First-principles data

According to LDA, MgCdTe2 in P3m1, no. 156 (remark: without LO-TO splitting) has a top zone-centre optical mode of 252 cm-1.

At the PET-OMAD-S (machine-learned potential) level, MgPd6Au in P4/mmm, no. 123 (remark: without LO-TO splitting) shows a top zone-centre optical mode of 264 cm-1.

At the PET-OMAD-S+D3(BJ) (machine-learned potential) level, chalcopyrite BeSnAs2 (uniaxial strain ∥ [110]: +1%, transverse dimensions constant) (remark: without LO-TO splitting) shows a top zone-centre optical mode of 551 cm-1.

According to WC, CaCuGaP2 in I-4m2, no. 119 (remark: without LO-TO splitting) has a top zone-centre optical mode of 294 cm-1.

According to r²SCAN, SbNbO4 in Cmmm, no. 65 (remark: without LO-TO splitting) has a top zone-centre optical mode of 674 cm-1.

At the PET-OMat-S (machine-learned potential) level, RuIrCo2 in P4/mmm, no. 123 (same cell size and shape as TaIrCo2) (remark: without LO-TO splitting) shows a top zone-centre optical mode of 180 cm-1.

At the SevenNet-l3i5 (machine-learned potential) level, Pt7NiGe4Si4 in Pm, no. 6 (remark: without LO-TO splitting) shows a top zone-centre optical mode of 388 cm-1.

At the PBEsol level, K2PtCl6-type Rb2MoCl6 (remark: without LO-TO splitting) shows a top zone-centre optical mode of 335 cm-1.